Calculated properties

[r2SCAN meta-GGA] Ba₂Pt₂H (Pmmn, no. 59): average volume per atom = 26.9 A^3/atom